[r2SCAN+U] Cu3FeLa2O10Sr2 (space group Pbam) (remark: metallic, and in good metals electrons carry most of the heat): bulk over shear modulus = 2.12, longitudinal sound speed = 6.12 km/s, transverse sound speed = 3.29 km/s, mean sound speed = 3.68 km/s, Debye temperature = 472 K, minimum lattice thermal conductivity = 1.3 W/(m K)
[r2SCAN+rVV10] CaP3Sr3 (space group P213) (remark: metallic, and in good metals electrons carry most of the heat): bulk over shear modulus = 1.96, longitudinal sound speed = 4.69 km/s, transverse sound speed = 2.59 km/s, mean sound speed = 2.88 km/s, Debye temperature = 287 K, minimum lattice thermal conductivity = 0.61 W/(m K)